DFT (r2SCAN) predicts that a Ga atom (bonded to 4 O; 3.20 Å from the defect) at an O vacancy holding one H (charge -1; as H on metal; the missing O was bonded to 2 In and 1 Ga; nearest metals In at 1.9 Å, In at 2.5 Å, Ga at 3.1 Å, Ga at 3.7 Å and Ga at 3.8 Å) in InGaZnO4 in the amorphous state (remark: not checked against measurements; a learned potential made the glass; it may ionize in a larger cell; metals trap two of the electrons, and in HSE06 such forms are almost never as stable as charge +1; without the cell's charged background, about 0.2 eV higher per unit of positive charge; with the core hole its sign may differ) has an initial-state contribution to the Ga 1s binding energy shift from the average over Ga atoms in the defect-free film of 0.10 eV and an initial-state contribution to the Ga 1s binding energy shift, referenced to the same atom with no defect present of 0.02 eV.